Crystal, Space group, Theory, Calculated electronic band gap [eV]
HfSn2ZrSe8, P3m1, r2SCAN0, 2.0